1. hydroxylated monoclinic HfO2(-111) with 2.3 terminal OH and 2.3 bridging OH per nm², after 4.6 exchanges per nm² of OH for Cl, one impact of a neutral 25 eV Ar atom, incidence normal to the surface, impact site 0.1 Å from the uppermost Hf atom, passing 1.97 Å from Cl sitting 1.2 Å above the top and 0.10 Å from Hf sitting 0.3 Å below the top, target at 0 K, taken at the strongest force on the projectile: r2SCAN molecular dynamics (remark: the total energy wasn't well conserved; one trajectory, not a mean) kinetic energy of the projectile 1.91 eV
2. rearranged form of amorphous Si3N4 with F and NH, one impact of a neutral 25 eV He atom, incident along the normal, on a line that passes 1.77 Å from H 0.7 Å above the top and 1.30 Å from N at the top, slab at 0 K, depths below the host's highest atom, negative above it: r2SCAN molecular dynamics (remark: one trajectory, not a mean; a learned potential made the glass) kinetic energy of the projectile (at 0.4 fs) 24.99 eV, kinetic energy of the projectile (at 2.2 fs) 24.94 eV, kinetic energy of the projectile (at 4.1 fs) 24.54 eV, kinetic energy of the projectile (at 6 fs) 22.81 eV, kinetic energy of the projectile (at 8.1 fs) 19.40 eV, kinetic energy of the projectile (at 10.3 fs) 14.60 eV
3. bare Si(100)-p(2×2) surface with asymmetric dimers, one impact of a neutral 75 eV Ar atom, 0° incidence, aimed 0.1 Å from the midpoint of the widest opening between the uppermost atoms, line of flight 2.00 Å from a Si atom lying 1.4 Å beneath the top and 0.10 Å from another Si atom lying 2.7 Å beneath the top, T_slab = 0 K, depths below the topmost host atom (negative above): r2SCAN molecular dynamics (remark: one trajectory, not a mean) kinetic energy of the projectile (at 0.7 fs) 75.03 eV, kinetic energy of the projectile (at 4.1 fs) 74.98 eV, kinetic energy of the projectile (at 7.5 fs) 74.67 eV, kinetic energy of the projectile (at 10.9 fs) 73.50 eV, kinetic energy of the projectile (at 14.4 fs) 69.81 eV, kinetic energy of the projectile (at 18 fs) 61.06 eV